Computed values

r2SCAN gives chlorine at a coherent Σ3 (111)[1$\bar{1}$0] twin boundary in face-centered cubic iridium (replacing Ir, 1.3 solute atoms per nm²) a shortest Cl-Ir contact of 2.33 Å, a q$_{Bader}$(Cl solute) of -0.33 e and an expansion normal to the boundary relative to the clean boundary of 0.03 Å.